Calculated properties

When BaSrAg2P2 (space group P-3m1) (-3.6% biaxial strain in the (0001) plane, other dimensions held) is calculated with PBEsol+SOC, the lowest optical phonon frequency at Γ (imaginary shown as negative) is 86.52 cm^-1. We ran PBEsol on Hf2InN (space group R3m) and found that its ΔEf is -1.1 eV/atom. When CsRbMg2Bi2 (space group P4mm) is calculated with MACE-MPA-0 (machine-learned potential) (remark: without LO-TO splitting), the ω_max(Γ) is 210 cm^-1. When Hf3VC4 (space group Pm-3m) is calculated with HSE06, the ΔEf is -0.8 eV/atom. We ran SG4 on Be3CdSe2Te2 (space group Fmm2) and found that its isotropic aggregate VP is 4.462 km/s, its polycrystalline shear wave velocity is 2.465 km/s and its θD^el is 292.7 K. We ran HSE06 on PdMnO2 (space group R-3m) and found that its magnetization M is 1.0 Bohr magnetons per atom. We ran LDA on LaZrSi3 (space group P63/mmc) and found that its calculated band-gap energy is 0.0 eV. We ran PBEsol on ordered GaP0.5As0.5 (space group P3m1) (remark: without LO-TO splitting) and found that its ω_max(Γ) is 350 cm^-1. We ran PBEsol on CrAg8 (space group I4/mmm) and found that its elastic constant C13 is 104.1 GPa, its elastic constant C33 is 142.7 GPa, its elastic constant C44 is 56.23 GPa, its largest atomic spin magnetic moment is 3.870 μ_B, its Poisson's ratio νH in the Hill approximation is 0.362 and its isotropic aggregate VP is 4.011 km/s. We ran r2SCAN+D3(BJ)-ATM on HfPdGeSi (space group Pmn21) and found that its mean density of states in a window of roughly ±0.2 eV centred on EF is 0.354 states/eV per atom. We ran r2SCAN on Pt2Ge3SeTe4 (space group Imm2) (remark: without LO-TO splitting) and found that its ω_max(Γ) is 176 cm^-1. When BaGd2O3 (space group C2/m) is calculated with optPBE-vdW, the volume is 17 Å^3/atom. We ran optB88-vdW on L21 NbRu2Al and found that its lowest optical phonon frequency at Γ (imaginary shown as negative) is 190.0 cm^-1. When ScWN3 (space group P21/m) is calculated with r2SCAN, the incompressibility is 102 GPa. We ran r2SCAN+D3(BJ) on ordered NbS1.25Se0.75 (space group P3m1) and found that its ΔEf is -1.2 eV/atom. When Al2S2Te (space group C2/m) is calculated with rVV10, the mh* (harmonic average over directions) is 0.354 m₀, the G_VRH is 15.40 GPa, the VRH Young's modulus is 39.18 GPa, the largest normal-mode wavenumber at the simulation cell's Brillouin-zone center is 452.4 cm^-1 and the Poisson's ratio νH in the Hill approximation is 0.272. When Ge5SSe2Te2 (space group R3m) is calculated with HSE06, the volume is 24 Å^3/atom. When sodium disulfide (space group P-1) is calculated with evGW@r2SCAN, the calculated Eg^dir is 4.921 eV. When Ta2W2Se6TeS (space group Cm) is calculated with r2SCAN+D3(BJ), the calculated density is 8.719 g/cm³, the mean nearest-neighbor separation is 2.522 Å, the lattice constant a is 11.77 Å, the length of lattice vector b is 6.776 Å, the lattice parameter c is 7.563 Å and the conventional unit cell angle β is 120.6 °. We ran MACE-MPA-0 (machine-learned potential) on Ti5MoCo4 (space group P4/mmm) (+1.5% biaxial strain in the (110) plane, other dimensions held) (remark: without LO-TO splitting) and found that its ω_max(Γ) is 300 cm^-1. When WMoRu2 (space group I4/mmm) is calculated with rMS-RPBEl, the calculated band-gap energy is 0.0 eV. We ran MACE-MPA-0+D3(BJ) (machine-learned potential) on CsCl3 (space group R-3m) and found that its lowest optical phonon frequency at Γ (imaginary shown as negative) is 53.15 cm^-1. When ScTa2Zn6 (space group P6/mmm) is calculated with TM, the volume is 15 Å^3/atom. We ran HSE06 on RbKAuSb (space group P21/m) and found that its calculated Eg^dir is 1.495 eV.